1. CH3CH2CH* → CH3CH2C* + H* on Rh(211): optB88-vdW//rev-vdW-DF2 (remark: the same calculation in rev-vdW-DF2 missed its lab check) activation barrier from the adsorbed reactant 0.31 eV
2. surface reaction AlO(ads) → Al(ads) + O(ads) on Mo(110): optB88-vdW//rev-vdW-DF2 (remark: the same calculation in rev-vdW-DF2 missed its lab check; the saddle has no imaginary mode on a rigid slab) activation barrier from the adsorbed reactant 0.20 eV
3. the reaction IrCl(CO)* → IrCl* + CO* on Al/Ir-terminated IrAl(110): r²SCAN+rVV10//rev-vdW-DF2 (remark: the same calculation in rev-vdW-DF2 missed its lab check) activation barrier from the adsorbed reactant 0.96 eV
4. SiCl2(ads) → SiCl(ads) + Cl(ads) on Ru(0001) at a Si precoverage of 15.7 nm⁻², surface cell area 1.02 nm²: r²SCAN+rVV10//rev-vdW-DF2 (remark: the same calculation in rev-vdW-DF2 missed its lab check on clean surfaces' barriers; the layer is metastable) activation barrier from the adsorbed reactant 0.17 eV, reverse activation barrier from the separately adsorbed products 0.67 eV, energy of the transition state relative to the gas-phase reactant -2.54 eV, energy of the transition state less that on the clean surface, both relative to the gas 1.29 eV
5. reaction NiCp2* → Ni(Cp)* + (Cp)* on Ni/Si-terminated NiSi(111) precovered with 2.6 Si per nm², surface cell area 1.54 nm²: optB88-vdW//rev-vdW-DF2 (remark: the same calculation in rev-vdW-DF2 missed its lab check on clean surfaces' barriers; the path may rise further; only an estimate, as no saddle converged) activation barrier from the adsorbed reactant 1.48 eV, energy of the transition state relative to the gas-phase reactant -0.12 eV
6. IrCl(CO)2* dissociation to IrCl(CO)* + CO* on CO-precovered Ir(111) (3.9 CO nm⁻²), surface cell area 1.03 nm²: rev-vdW-DF2 (remark: this method missed its lab check on clean surfaces' barriers; the barrier may be too high, as the path starts above the reactants' lowest state) activation barrier from the adsorbed reactant 0.44 eV, reverse activation barrier from the separately adsorbed products 0.56 eV, energy of the transition state less that on the clean surface, both relative to the gas 0.32 eV
7. splitting of CHNH2* into NH2* and CH* on the tetragonal MoSi2(112) surface with silicon as the outermost layer: rev-vdW-DF2 (remark: this method missed its lab check; the surface itself rearranges) activation barrier from the adsorbed reactant 0.66 eV
8. the reaction Mo(NH2)F4* → Mo(HF)(NH)F3* on Mo/N-terminated β-Mo2N(001): rev-vdW-DF2 (remark: this method missed its lab check) activation barrier from the adsorbed reactant 1.48 eV
9. the reaction CHOH* → CH* + OH* on Al/Rh-terminated RhAl(110): rev-vdW-DF2 (remark: this method missed its lab check) activation barrier from the adsorbed reactant 0.32 eV
10. reaction Ru(acac)3* → Ru(CH3C(O)CC(CH3)O)(acac)2* + H* on Al-terminated RuAl(100), acac: acetylacetonate: r²SCAN+rVV10//rev-vdW-DF2 (remark: the same calculation in rev-vdW-DF2 missed its lab check; a much lower path may exist) activation barrier from the adsorbed reactant 2.32 eV, energy of the transition state relative to the gas-phase reactant -1.10 eV
11. the reaction cyclo[CH(SiI)CHCHCHCH]* → (Cp)* + SiI* on Si-terminated MnP-type RhSi(011) (axes b < a < c): RPBE//rev-vdW-DF2 (remark: further bonds break past the saddle) activation barrier from the adsorbed reactant 0.40 eV
12. CH3C(CH2)CH3* → CH3C(CH)CH3* + H* on Cu(111): optB88-vdW//rev-vdW-DF2 (remark: the same calculation in rev-vdW-DF2 missed its lab check) activation barrier from the adsorbed reactant 1.64 eV, energy of the transition state relative to the gas-phase reactant 1.04 eV
13. F atom transfer from adsorbed AlF2I to the Al-terminated Al3Ta(110) surface, leaving AlFI*: r²SCAN+rVV10//rev-vdW-DF2 (remark: the same calculation in rev-vdW-DF2 missed its lab check; the top lies below the separated reactants or products) activation barrier from the adsorbed reactant 0.86 eV, energy of the transition state relative to the gas-phase reactant -1.92 eV
14. decomposition of chemisorbed or physisorbed CH3O to surface-bound HCHO and H on Al/Sc-terminated Al3Sc(111): r²SCAN+rVV10//rev-vdW-DF2 (remark: the same calculation in rev-vdW-DF2 missed its lab check) activation barrier from the adsorbed reactant 1.36 eV
15. B–C bond cleavage (BC* → B* + C*) on the Si termination of NbSi2(10-12): r²SCAN+rVV10//rev-vdW-DF2 (remark: the same calculation in rev-vdW-DF2 missed its lab check; the saddle has no imaginary mode on a rigid slab; the surface itself rearranges; the barrier may be too low, as DFT didn't follow the whole path) activation barrier from the adsorbed reactant 1.48 eV
16. reaction Ni(CH2CHCH2)(Cp)* → Ni(cyclo[CCHCHCHCH])(CH2CHCH2)* + H* on Al/Ni-terminated NiAl(110) precovered with 2.1 CH2CHCH2 per nm², surface cell area 0.94 nm²: optB88-vdW//rev-vdW-DF2 (remark: the same calculation in rev-vdW-DF2 missed its lab check on clean surfaces' barriers) activation barrier from the adsorbed reactant 1.28 eV, energy of the transition state relative to the gas-phase reactant 0.38 eV, energy of the transition state less that on the clean surface, both relative to the gas 0.18 eV
17. reaction CH4* → CH3* + H* on Al-terminated θ-CuAl2(001) precovered with 8.2 CH3 per nm², surface cell area 1.46 nm²: optB88-vdW//rev-vdW-DF2 (remark: the same calculation in rev-vdW-DF2 missed its lab check on clean surfaces' barriers; the surface itself rearranges) activation barrier from the adsorbed reactant 2.64 eV, energy of the transition state relative to the gas-phase reactant 2.46 eV, energy of the transition state less that on the clean surface, both relative to the gas 1.13 eV
18. HN(CH3)2(ads) → N(CH3)2(ads) + H(ads) on Si-terminated PtSi(011) (axes b < a < c): r²SCAN+rVV10//rev-vdW-DF2 (remark: the same calculation in rev-vdW-DF2 missed its lab check) activation barrier from the adsorbed reactant 0.97 eV, energy of the transition state relative to the gas-phase reactant -0.96 eV
19. H atom transfer from adsorbed CH3OH to the Si-terminated CoSi2(111) surface, leaving CH3O*: RPBE//rev-vdW-DF2 activation barrier from the adsorbed reactant 0.43 eV, energy of the transition state relative to the gas-phase reactant 0.37 eV
20. the reaction CCCCC* → CCC* + C2* on Si-terminated NiSi2(111): r²SCAN+rVV10//rev-vdW-DF2 (remark: the same calculation in rev-vdW-DF2 missed its lab check; the surface itself rearranges) activation barrier from the adsorbed reactant 1.35 eV
21. the reaction Al(acac)Cl2* → AlCl2* + acac* on Al/Co-terminated CoAl(110), acac: acetylacetonate: r²SCAN+rVV10//rev-vdW-DF2 (remark: the same calculation in rev-vdW-DF2 missed its lab check; the slab's lower magnetic state isn't used) activation barrier from the adsorbed reactant 0.98 eV, energy of the transition state relative to the gas-phase reactant -1.52 eV
22. the reaction CHC* → CH* + C* on Si-terminated ZrSi2(021) (axes c < a < b): r²SCAN+rVV10//rev-vdW-DF2 (remark: the same calculation in rev-vdW-DF2 missed its lab check) activation barrier from the adsorbed reactant 1.30 eV
23. surface reaction Ti(C2H4)F3_ads → TiF3_ads + C2H4_ads on Al3Ti(110), Al termination: r²SCAN+rVV10//rev-vdW-DF2 (remark: the same calculation in rev-vdW-DF2 missed its lab check) activation barrier from the adsorbed reactant 0.96 eV
24. surface reaction cyclo[CH2CH2CH2CH2CH2CH2]* → cyclo[CH2CH2CH2CH2CH2CH]* + H* on a CsCl-type RuSi(110) surface terminated by both Ru and Si: optB88-vdW//rev-vdW-DF2 (remark: the same calculation in rev-vdW-DF2 missed its lab check) activation barrier from the adsorbed reactant 1.15 eV, energy of the transition state relative to the gas-phase reactant 0.51 eV
25. the reaction C2H4* → 2 CH2* on Al-terminated γ-TiAl(110): RPBE//rev-vdW-DF2 (remark: the reactant is unbound in this method, so this means little) activation barrier from the adsorbed reactant 0.88 eV